First-principles data

SrPtGa (space group P-6m2) by DFT-PBEsol -> bulk modulus 68 GPa
Sc$_6$Te$_4$S (space group C2/m) by DFT-PBEsol -> bulk modulus 59 GPa
Rb$_2$TeCl$_4$I$_2$ (space group I4/m) by DFT (r2SCAN) -> bulk modulus 10 GPa
Mg$_2$Cd$_2$HgSeTe$_4$ (space group Cm) by DFT-PBEsol -> bulk modulus 40 GPa